Computed values

La$_2$MgCo$_2$ (P4/mbm, no. 127) was studied in DFT-r2SCAN, where its enthalpy of formation equals 0.04 eV per atom.
Within DFT-HSE06, β-cristobalite SiO2 (I-42d) is found to have a calculated band gap of 7.60 eV. In the lab, SiO2 (phase not stated) shows a band gap of 9.0 eV (300 K).
Ti3Re2Cu (P4/mmm) was studied in DFT-r2SCAN, where its enthalpy of formation equals -0.35 eV per atom.
Within r²SCANh, Mg7GaV8O16 (P-1) is found to have a calculated band gap of 0.84 eV.
AlB2-type vanadium diboride was studied in DFT-r2SCAN, where its γ (most stable face and termination) equals 2.16 J/m2 and its electron work function for the energetically most favorable surface orientation and termination equals 4.67 eV.
Within r²SCAN+rVV10, ScNi (Pm-3m) is found to have a magnetization M of 0.00 Bohr magnetons per atom.
Cs$_{16}$Hg$_7$BeI$_8$Br$_{24}$ (Cm, no. 8) was studied in HSEsol, where its calculated band-gap energy (incl. SOC) equals 3.38 eV, its mass per unit volume equals 4.55 g/cm3 and its decomposition energy (negative if stable) equals 11 meV per atom.
Within r²SCAN, against HSE06's band edges, an interstitial phosphorus atom in zinc silicate-II is found to have a position of the defect's donor level below E$_{CBM}$ of 1.20 eV, an acceptor CTL w.r.t. VBM of 3.85 eV and a depth of the defect's deepest level from the nearer band edge of 2.24 eV.
Within band alignment in G0W0 (on r²SCAN's bands), the (0 0 1) rubidium tungstate surface (C2/m, no. 12) (remark: about 1.8 eV less on a face of like energy) is found to have an IP (G0W0) of 8.35 eV and a depth of the G0W0 conduction band minimum below the vacuum level at the most stable surface of 0.95 eV.
Ba$_3$Sb$_2$O$_6$ (P$\bar{1}$, no. 2) was studied in DFT-r2SCAN, where its magnetization M equals 0.00 Bohr magnetons per atom.
orthorhombic Ga$_{2}$TcSc$_{3}$ (Cmmm) was studied in DFT-r2SCAN, where its average volume per atom equals 18.1 Å³/atom.
Bi$_7$GaGe$_8$Te$_{20}$ (P3m1, no. 156) was studied in DFT (LDA), where its average volume per atom equals 28.8 Å³/atom.